Simulation summary

When LaPtSn2 in P2_1/m, No. 11 is calculated with DFT (PBEsol), the density of states within about 0.4 eV of the Fermi level is 0.378 states/eV per atom.
We ran OFR2 on a neutral Hf vacancy in Hf4InGa in P4/mcc (24-atom cell) and found that its density of states within about 0.4 eV of the Fermi level is 0.903 states/eV per atom.
We ran r2SCAN meta-GGA on gallium substituting for silicon in Ca3Co4Si4 in I-42m, No. 121 (1 out of 12) and found that its density of states within about 0.4 eV of the Fermi level is 0.547 states/eV per atom.
When molybdenum substituting for tungsten (site 1 of 2) in W3O8 in P2/c, No. 13 (1 out of 12) is calculated with r2SCAN meta-GGA, the density of states within about 0.4 eV of the Fermi level is 0.169 states/eV per atom, the spin polarisation near the Fermi level is 47.03 %, the net spin moment of the cell is 1.999 μB and the largest spin moment on one atom is 1.575 μB.
When Eu substituting for Ca in Ca2RuZn3 in R-3m (1 in 8) is calculated with PBEsol+U, the density of states within about 0.4 eV of the Fermi level is 0.521 states/eV per atom, the spin polarisation near the Fermi level is 1.79 %, the net spin moment of the cell is 7.228 μB and the largest spin moment on one atom is 6.729 μB.
When NbRu2NiAl2 in Amm2, No. 38 is calculated with r2SCAN+SOC, the density of states within about 0.4 eV of the Fermi level is 0.524 states/eV per atom.
We ran DFT (PBEsol) on Li3PrSb2 in P-3m1, No. 164 and found that its density of states within about 0.4 eV of the Fermi level is 0.975 states/eV per atom, its spin polarisation near the Fermi level is 93.75 % and its largest spin moment on one atom is 2.096 μB.
We ran r2SCAN meta-GGA on Pd8In2Bi in Cmmm, No. 65 and found that its density of states within about 0.4 eV of the Fermi level is 0.395 states/eV per atom.
When a neutral selenium-site vacancy (3-fold site) in Chevrel phase PuMo6Se8 (supercell of 30 atoms) is calculated with DFT (PBEsol), the density of states within about 0.4 eV of the Fermi level is 0.783 states/eV per atom, the spin polarisation near the Fermi level is 52.02 %, the net spin moment of the cell is 9.708 μB and the largest spin moment on one atom is 4.961 μB.
We ran rev-vdW-DF2 on lead substituting for tin in Pt2Sn3 in R-3c, No. 167 (1 out of 18) and found that its density of states within about 0.4 eV of the Fermi level is 0.429 states/eV per atom.
We ran r2SCAN+SOC on a neutral lanthanum-site vacancy (9-fold site) in La3W2N6 in I4/mmm, No. 139 (supercell of 33 atoms) and found that its density of states within about 0.4 eV of the Fermi level is 0.288 states/eV per atom.
When a neutral Se-on-Ag antisite in Ag2V3S6Se in P31m (36-atom cell) is calculated with r2SCAN+SOC (remark: doubtful: the cells may differ in a second way, such as a distortion that only some of them made, so their differences needn't come from the stated change), the density of states within about 0.4 eV of the Fermi level is 0.482 states/eV per atom.
When Mg2YPd3 in P4/mmm, No. 123 is calculated with MS0, the density of states within about 0.4 eV of the Fermi level is 0.421 states/eV per atom.
We ran DFT (PBEsol) on HfW2TiO8 in Imm2 and found that its density of states within about 0.4 eV of the Fermi level is 0.433 states/eV per atom.
When Ti2Ni in Fd-3m, No. 227 is calculated with DFT (PBEsol), the density of states within about 0.4 eV of the Fermi level is 1.494 states/eV per atom.
When a neutral oxygen-site vacancy (site 2 of 2) in Zr4O in R-3, No. 148 (supercell of 30 atoms) is calculated with TM, the density of states within about 0.4 eV of the Fermi level is 0.741 states/eV per atom.
We ran r2SCAN meta-GGA on gold substituting for palladium in Co3PdNi4 in Pmm2, No. 25 (1 out of 4) and found that its density of states within about 0.4 eV of the Fermi level is 0.995 states/eV per atom, its spin polarisation near the Fermi level is -72.72 %, its net spin moment of the cell is 35.23 μB and its largest spin moment on one atom is 2.035 μB.
When Ta substituting for Hf (14-fold site) in Hf6CoP2 in P31m (1 in 18) is calculated with DFT (PBEsol), the density of states within about 0.4 eV of the Fermi level is 0.694 states/eV per atom.
When Cr2CuN in Pmmn, No. 59 is calculated with r2SCAN meta-GGA (remark: doubtful: the average over energy may be far from the value at the Fermi level itself, and can even change the other way), the density of states within about 0.4 eV of the Fermi level is 0.754 states/eV per atom.
When GaAl2N2As in P3m1, No. 156 is calculated with DFT-LDA, the density of states within about 0.4 eV of the Fermi level is 0.132 states/eV per atom.
When Ge substituting for Ga in V3GaC2 in P63/mmc (1 in 8) is calculated with DFT (PBEsol), the density of states within about 0.4 eV of the Fermi level is 0.548 states/eV per atom.
When zinc substituting for silicon in VSi2 in P3_212, No. 153 (1 out of 18) is calculated with DFT (PBEsol), the density of states within about 0.4 eV of the Fermi level is 0.461 states/eV per atom.
When Ti2Cu3NiAl2 in Pn-3m, No. 224 is calculated with r2SCAN meta-GGA, the density of states within about 0.4 eV of the Fermi level is 0.401 states/eV per atom.
When a neutral aluminum-site vacancy (11-fold site) in BaPt4Al6 in P-6m2, No. 187 (supercell of 33 atoms) is calculated with r2SCAN meta-GGA, the density of states within about 0.4 eV of the Fermi level is 0.365 states/eV per atom.